Ba$_{3}$NiIr$_{2}$O$_{9}$ (P6$_{3}$/mmc, no. 194), (10$\bar{1}$1) slab, terminated by BaO over BaO and, on the other side, terminated by Ni over Ba$_{2}$O$_{6}$ | r2SCAN meta-GGA | surface energy averaged over both terminations: 0.89 J/m2 | average isotropic surface stress (positive = tensile): 0.5 N/m